First-principles data

aqueous oxidation of the Si-Si bond of SiF-Si under the dimer of a nine-atom cage cut from Si(100) and capped with H (a cluster model of silicon) by peracetic acid, multistep oxidation in 1 M etchant with 3 extra explicit solvent waters
functional: LC-ωPBE-D3(BJ)/SMD//B3LYP-D4
remark: this method missed its lab check; the change with temperature is unreliable
decadic logarithm of the Eyring–Polanyi rate per bond in s⁻¹ at 80 °C with etchant at 1 mol dm⁻³: -1.5

surface reaction TaBr$_5$* + AlH$_3$* ⟶ AlH$_3$Br* + TaBr$_4$* on the Al-terminated Al$_3$Ta(110) slab
functional: harmonic transition-state theory on RPBE//rev-vdW-DF2
log10 of the forward rate constant in site⁻¹ s⁻¹ at 200 °C and unit coverages: 1.3
log10 of the forward rate constant in site⁻¹ s⁻¹ at 300 °C and unit coverages: 3.4
log10 of the forward rate constant in site⁻¹ s⁻¹ at 400 °C and unit coverages: 4.8
log10 of the reverse rate constant in s⁻¹ at 300 °C, per site at unit coverages: -5.9

hydroxylated α-Al$_2$O$_3$(0001) surface with 15.3 bridging OH groups per nm², Hf atom (in C3H8HfN; bonded to N, and to 3 O of the surface) of the adsorbed product of the step O-H* + (O)2Hf(NEtMe)2* → (O)3Hf(NEtMe)* + HNEtMe (earlier: Hf(NEtMe)4 binds at O-H and loses NEtMe as HNEtMe, then the grafted group loses NEtMe as HNEtMe to another O-H), surface coverage 0.73 nm⁻²
functional: HSE06 ΔSCF on r²SCAN+rVV10 geometries
remark: its lab check passed, but had no case like this; its calibration, in a metal, may not carry over; the product may have lower forms; less sure for a transition metal in a compound
Hf 4f7/2 core-level binding energy (CLBE, from the surface's pre-adsorption vacuum level, aligned to one measured peak): 19.59 eV

oxidation of the Ga–As bond in the GaAs cluster model Ga(OH)$_2$(H$_2$O)-AsH$_2$ by Br$_2$ in aqueous solution, multistep oxidation in 1 M etchant with 3 extra explicit solvent waters
functional: r²SCAN-D4/SMD//B3LYP-D4
remark: this method missed its lab check; includes the metal's uptake of water; the metal may hold too few waters
ΔG$_{RC}$ relative to isolated reactants (T = 25 °C): -1.4 kJ mol⁻¹
Gibbs energy of the first intermediate relative to the separated reactants (with the bond whole and no new group other than water on the metal after the oxidant has split, 25 °C): -135.0 kJ/mol
Gibbs energy of the second intermediate relative to the separated reactants (with the bond whole and no new group other than water on the metal after the oxidant has split, 25 °C): -168.7 kJ/mol
Gibbs energy of the third transition state relative to the separated reactants (Ga-Br forms, Ga-As breaks and As-Br breaks, 25 °C): -156.6 kJ/mol
Gibbs energy ΔG of the post-reactive complex relative to the reactants at infinite separation (25 °C): -235.9 kJ mol⁻¹

sublimation Ga2(C2H7N2)2H4(s) → Ga2(C2H7N2)2H4(g) (C2H7N2 has SMILES CN(C)[NH-]), molecular crystal, space group Cc, 2 formula units per primitive cell
functional: rev-vdW-DF2
remark: this method missed its lab check on differences between like compounds
change in zero-point vibrational energy (ZPVE) upon sublimation: -4.3 kJ mol⁻¹

underdense amorphous InGaZnO$_4$ of density 5.24 g/cm³, Ga atom (neighbours O at 1.80, 1.82 and 1.90 Å; nearest metal Ga at 2.95 Å; 1.76 Å from the defect) with the most spin in its sphere at an O vacancy (charge +1; the missing O was bonded to 2 Ga and 1 Zn; nearest metals Ga at 1.8 Å, Ga at 1.8 Å, Zn at 2.2 Å, Ga at 3.2 Å and In at 3.4 Å)
functional: HSE06 on r²SCAN geometries
remark: a learned potential made the glass; this form is never the stable one in HSE06
s-like net spin within the atom's PAW radius: 0.046 electrons
atomic p spin population (PAW sphere): 0.069 electrons
d-orbital spin population in the atom's PAW sphere: 0.016 electrons

reaction SiHCl* → SiH* + Cl* on Si-terminated ZrSi2(021) (axes c < a < b)
functional: rev-vdW-DF2
remark: this method missed its lab check
activation barrier relative to the adsorbed reactant: 0.34 eV

In$_2$O$_3$:Zr (Ia-3, 6.25% of In sites, [Zr] = 1.9×10²¹ cm⁻³), neutral dopant in a periodic supercell, site coordinated by 6 O, undoped r2SCAN lattice parameters, site symmetry 2, without SOC
functional: LAK on r²SCAN geometries
remark: not checked against measurements; another form is close in energy, and other methods may prefer it
band velocity renormalization v/v$_{undoped}$ at the Fermi surface (corrected for Brillouin-zone folding): 0.95
fraction of spectral weight remaining in the unfolded band at the Fermi surface (FS): 93 %
Zr-derived fraction of the band at the Fermi level E$_F$: 2.4 %
projected weight of the undoped band on the atom to be replaced, at the Fermi surface: 3.4 %

Σ17(223)[1$\bar{1}$0] STGB in fcc Au
functional: RPBE
remark: not checked against measurements; the work of separation may be too high
separation work: 0.92 J m⁻²

B–Ir pair (neutral atoms, isolated), ΔE = E$_{pair}$ − ΣE_atom, lowest electronic state identified
functional: scalar-relativistic MP2
remark: not checked against measurements
interaction energy at a separation of 0.2 Å: 6114.0 eV
interaction energy at a separation of 0.25 Å: 3739.5 eV
interaction energy at a separation of 0.3 Å: 2447.8 eV
interaction energy at a separation of 0.35 Å: 1658.3 eV
interaction energy at a separation of 0.4 Å: 1150.2 eV
interaction energy at a separation of 0.45 Å: 817.7 eV

the reaction AlH3I* → AlH2I* + H* on Cu(111)
functional: harmonic transition-state theory on RPBE//rev-vdW-DF2
remark: the path may not begin at the reactant's pose; the saddle is mainly another motion than the bond's breaking
log10 of the reverse rate constant in s⁻¹ at 300 °C, per site at unit coverages: 10.6

reaction Ru(cyclo[C(CH2)CHCHCHCH])(MeCp)* → Ru(MeCp)* + cyclo[C(CH2)CHCHCHCH]* on Ru(0001)
functional: r²SCAN+rVV10//rev-vdW-DF2
remark: this method puts whole depositions too far uphill
ΔE of reaction with adsorbates at infinite separation: -0.92 eV

β-silicon nitride, antimony incorporated on the silicon sublattice (SbSi), q = 0, S = 1/2, approximate Cs symmetry
functional: PBEsol on HSE06 geometries
remark: this charge is never the stable one
net spin magnetization summed over all N sites: 0.61 electrons
net spin magnetization summed over all Sb sites: 0.30 electrons
net spin magnetization summed over all Si sites: 0.08 electrons

Cl⁺ fragment ion production via e⁻ + SnClI$_2$ → SnI$_2$ + Cl⁺ + 2e⁻ in the gas phase
functional: ωB97M-V//ωB97X-D3(BJ)
remark: not checked against measurements
E$_{th}$ (thermochemical, 0 K): 15.12 eV

wurtzite AlN with Ca on 18.8% of the cation sites and compensating vacancies on 6.25% of the N sites, cell and ions relaxed to zero stress, single Al$_{39}$Ca$_9$N$_{45}$ SQS cell
functional: r²SCAN+rVV10
remark: not checked against measurements
unit-cell dimension a: 3.235 Å
lattice constant c: 4.988 Å

Ca-Si co-doped h-BN-like GaN (8.33% Ca, 8.33% Si of cation sites), constrained to be planar, cell and ions relaxed to zero stress, single Ga$_{40}$Ca$_4$Si$_4$N$_{48}$ SQS cell
functional: HSE06 on r²SCAN+rVV10 geometries
remark: this method missed its lab check
calculated band gap E$_g$ (counting any defect levels): 2.66 eV

adsorbate-free monoclinic ZrO$_2$($\bar{1}$11) surface, ordered monolayer of the sulfonic acid C12H26O3S (R-SO3H → RSO3* + H*, R = dodecyl, H* on a surface anion), packing density 2.25 molecules/nm², 1 per supercell
functional: BEEF-vdW on rev-vdW-DF2 geometries
remark: not checked against measurements
per-molecule reaction energy ΔE$_r$ (from the uncoated surface and gaseous reactant, ΔE$_r$ < 0 favorable): -3.29 eV

amorphous multicomponent oxide with In, Ga and Zn cations in a mole ratio of 1:2:1, Ga atom (bonded to 5 O; to 6 O without the defect; 3.99 Å from the defect) at an O vacancy holding one H (charge +1; as H on metal; the missing O was bonded to 3 Ga; nearest metals Ga at 1.9 Å, Ga at 2.3 Å, Ga at 2.3 Å, Zn at 2.5 Å and Ga at 3.4 Å)
functional: LAK on r²SCAN geometries
remark: such values missed their lab check; a learned potential made the glass
nuclear quadrupole coupling constant C_Q of ⁷¹Ga: 21.6 MHz

an O vacancy in amorphous In-Ga-Zn oxide (In:Ga:Zn = 1:1:2), mean over 5 sites with 2 Ga + 1 Zn around the O site
functional: DFT-HSE06
remark: a learned potential made the glass; probably too shallow; leaves out levels buried in the valence band; some of its traps are shallow in r2SCAN, and may ionise in a larger cell
occupied defect Kohn–Sham eigenvalue relative to the CBM, charge 0: -1.75 eV

nickel disilicide [Fm$\bar{3}$m], freestanding 0.62 nm (111) film, 6 atomic planes, both sides ending in Si 0.78 Å above the adjacent Ni plane as cut, ordered F overlayer adsorbed on the upper side at 8 atoms nm⁻², current in the [1$\bar{2}$1] direction at 300 K
functional: DFT-r2SCAN
remark: not checked against measurements
Sharvin conductance per unit width with E$_F$ shifted by -0.2 eV: 7.48 G₀/nm
Sharvin conductance per unit width with E$_F$ shifted by -0.1 eV: 6.92 G₀/nm
Sharvin conductance per unit width with E$_F$ shifted by +0.1 eV: 3.98 G₀/nm
Sharvin conductance per unit width with E$_F$ shifted by +0.2 eV: 3.50 G₀/nm

hydrogen-terminated Si(001)-2×1 surface, reaction H* + H* → H2(g) (recombinative desorption) at neighbouring atoms of two dimers in one row (Si-H and Si-H), 2.36 nm² surface cell
functional: transition-state theory on RPBE//r²SCAN+rVV10
remark: r2SCAN+rVV10 missed its lab check on barriers
log10[k(400 °C)/s⁻¹]: -1.6
log10[k(600 °C)/s⁻¹]: 2.0
log10[k(800 °C)/s⁻¹]: 4.3
log10[k(1000 °C)/s⁻¹]: 5.9

the gas-phase dissociation Ir(C5Me5)(C2H4) → Ir(C5Me5) + C2H4
functional: PBE0-D3(BJ)//ωB97X-D3(BJ)
remark: not checked against measurements; a ground state's spin is unsure
D_0: 3.08 eV

O dangling bond (backed by one Si) near the interface of SiO2 on Si(110), 5.8 Å into a-SiO$_2$ from interface 1 (E$_F$ = E$_{VBM}$ of Si, μ set by H$_2$ molecules)
functional: DFT-r2SCAN
remark: one site in one model; not checked against measurements
defect formation energy with the hydrogen-passivated site as the starting structure, charge -1: 2.42 eV

adsorbed Ru cluster of 2 atoms on alpha-cristobalite SiO$_2$ (101) having 4.9 Si-CH$_3$ terminations per nm²
functional: r²SCAN+rVV10
remark: this method missed its lab check; reactions weren't searched for, so a lower one may exist
energy of the surface-bond-breaking configuration relative to the lowest-energy intact configuration: -1.71 eV

diamond (carbon), aluminum at a substitutional site (AlC), charge 0, spin 1/2, about C3v symmetry, nucleus: C with 4 C at 1.52 to 1.56 Å, 4.17 Å from the atom with the most spin, mean of 3 alike
functional: DFT-HSE06
A(¹³C) principal value (smallest in magnitude): -1.02 MHz
intermediate-magnitude principal value of the ¹³C hyperfine tensor: -1.17 MHz
largest-magnitude principal value of the ¹³C hyperfine tensor: 4.90 MHz
core-polarization correction to the ¹³C Fermi-contact hyperfine coupling: -1.98 MHz

wurtzite GaN with 16.7% Mg and 16.7% Hf on the cation sublattice, (0001) growth plane, +2% biaxial strain, one quasi-random Ga$_{32}$Mg$_8$Hf$_8$N$_{48}$ simulation cell, free of domain walls
functional: DFT-r2SCAN
remark: not checked against measurements
piezoelectric constant e$_{33}$: 2.19 C/m2
piezoelectric constant e$_{31}$: -0.33 C/m2
piezoelectric constant e$_{15}$: -0.13 C/m2
piezoelectric stress constant e$_{31}$,f of a clamped thin film: -1.40 C/m2

B diffusion into the Pt(111) surface, B coverage 2.1 atoms/nm², from the most stable surface site to the most stable subsurface site up to 2.15 Å deep
functional: BEEF-vdW on rescaled rev-vdW-DF2 geometries
remark: not checked against measurements
overall energy barrier without zero-point correction: 0.00 eV

gas-phase reaction AlH2(OMe) → AlH3 + HCHO
functional: transition-state theory on PBE0-D3(BJ)
remark: not checked against measurements; the saddle lies below the separated products
log10[k∞(200 °C)/s⁻¹]: -8.5
log10[k∞(300 °C)/s⁻¹]: -4.1
log10[k∞(400 °C)/s⁻¹]: -1.2

hafnium oxide [Pca2$_1$], vacancy-nitrogen pair (VO–NO), charge 0, spin 1/2, on the O site with 3 Hf at a mean 2.10 Å and the O site with 4 Hf at a mean 2.18 Å, about C1 symmetry, nucleus: O with 4 Hf at 2.13 to 2.29 Å, 2.13 Å from the atom with the most spin
functional: DFT-HSE06
remark: the electron may be partly the host's own
Fermi contact hyperfine coupling a$_{iso}$ of ¹⁷O: -14.1 MHz
¹⁷O anisotropic HFCC A$_{aniso}$ (A∥ = A$_{iso}$ + 2A_aniso): -2.07 MHz
¹⁷O quadrupole coupling constant: -1.17 MHz
asymmetry of the EFG tensor: 0.76
Voronoi spin population of the atom: 0.014 electrons
spin-up minus spin-down s occupation in the atom's PAW sphere: 0.002 electrons

Pd_i in amorphous Ti$_{42}$C$_{17}$N$_{41}$, atom relaxed after insertion at the largest voids, unweighted mean over sites
functional: RPBE on r²SCAN geometries
remark: the same calculation in r2SCAN missed its lab check; a learned potential made the glass; other atoms move most in some hops; some hops end in hardly any well; single hops understate the barrier to diffusion
min E$_m$ (single hop): 0.91 eV
E$_{sol}$(TS) of the lowest-barrier hop, ref. bulk Pd: 1.50 eV

monoclinic (P21/c) Hf0.25Zr0.75O2 with Y on 12.5% of the cation sites and compensating vacancies on 3.12% of the O sites, stress-free, one quasi-random Zr21Hf7Y4O62 cell
functional: DFT-PBEsol
remark: not checked against measurements
mean electronic dielectric constant: 5.03

gaseous In(CH2tBu)Cl2, name: dichloro(neopentyl)indium
functional: ωB97X-D3(BJ)
zero-point energy: 4.149 eV